First-principles data

DD-PBE0 on HSE06 geometries gives a Cl–C defect pair (Cl_O–C_O) in alpha-Al2O3 [R-3c] (charge 0, spin 1/2, about C1 symmetry, nucleus: Al with 5 O at 1.86 to 2.08 Å and 1 C at 1.90 Å, 1.9 Å from the atom with the most spin) a quadrupole coupling eQVzz/h of ²⁷Al of -15.5 MHz and a net spin on the atom (in its Voronoi cell) of 0.018 electrons.